Simulation summary

amorphous phase of In-Ga-Zn-O with 1:4:1 cation stoichiometry, O atom (bonded to 1 In, 2 Ga and 1 Zn at 1.86 to 2.31 Å), melt-quench model no. 4, without defects by LAK on r2SCAN geometries (remark: such values missed their lab check; a learned potential made the glass) => nuclear quadrupole coupling constant C_Q of ¹⁷O -3.30 MHz
adsorbed 4-atom Pd cluster on hydroxylated monoclinic-phase HfO₂(1̄11) carrying 2.3 terminal and 2.3 bridging OH per nm², lowest total energy among the structures sampled, no cluster-surface reaction by DFT-PBEsol (remark: the same calculation in r2SCAN+rVV10 missed its lab check; may include a change of the surface itself) => energy gain per atom on clustering of isolated adatoms (positive if clustering is favourable) 0.08 eV, adatom detachment energy (one atom, final state an isolated adatom) 0.95 eV, energy per atom relative to the bulk metal 1.68 eV, cohesive energy per atom of the adsorbed cluster, including its bonding to the surface, vs. free atoms (positive = bound) 2.76 eV, energy cost of dividing into two surface-bound clusters with 2 and 2 atoms 1.09 eV
beta-Si₃N₄ (0001) (clean surface), surface Si atom (bonded to H and 3 N; 0.2 Å below the adsorbate-free surface's top heavy atom; Si-N 1.74 to 1.77 Å; one of 2 alike) beside reacted trisilylamine (split into H6NSi3 (on N and Si) and 3 × H (on Si)), surface coverage 0.67 nm⁻² by r2SCAN+rVV10 (remark: the surface is metastable, as it has a lower form; other products may be lower) => Si-H bond distance 1.47 angstrom
cobalt disilicide (CoSi₂) (space group Fm3̄m, cubic), Cl randomly substituted for Co, Co-site fraction 9%, overall site fraction 2.9/100 by r2SCAN on PBEsol geometries (remark: many defects may have changed form on relaxing) => N(E_F) 0.21 states/(eV atom)
Nb(110) (clean surface), ordered monolayer of the amine C8H19N (R-NH2 → RNH2*, R = octyl), coverage 3.72 molecules nm⁻², 2 per surface cell by rev-vdW-DF2 (remark: this kind of calculation missed its lab check; such changes were mostly too negative) => work function shift ΔΦ on coating -2.34 eV
fluorinated ZnO(101̄0) (wurtzite) with F at 11.9 per nm², C atom (bonded to H and 2 C) of intact adsorbed hexafluoroacetylacetone (enol), surface coverage 0.75 nm⁻² by HSE06 ΔSCF on r2SCAN+rVV10 geometries (remark: its lab check passed, but had no case like this; the surface is metastable, as it has a lower form; at best metastable, as a reacted form is lower; a bond of the surface opens; less sure, as electrons probably drifted into a level that the hole pulls down) => C 1s core-level binding energy (CLBE, from the surface's pre-adsorption vacuum level, aligned to one measured peak) 292.15 eV
C2 adsorbate on the silicon-terminated (101̄2) face of NbSi₂ already covered by 11.7 additional silicon atoms per square nanometer, supercell area of 1.53 nm² by rev-vdW-DF2 (remark: the surface itself rearranges; the layer rearranges into a lower form than its reference) => d(C_ads–Si_surf), shortest 1.84 angstrom, d(C_ads–Nb_surf), shortest 2.55 angstrom, d(C–C) in the adsorbate 1.41 angstrom
first intermediate in the aqueous cleavage of the Si-O bond of Si(OH)F2-OH by water, 3 further explicit waters, in pure water, associative path; at this point: adduct by ωB97M-V/SMD//B3LYP-D4 => WBI of the Si–O bond to the leaving group 0.73, IAO partial charge of the central Si 1.98 e, net atomic charge of the leaving O from IAO population analysis -0.92 e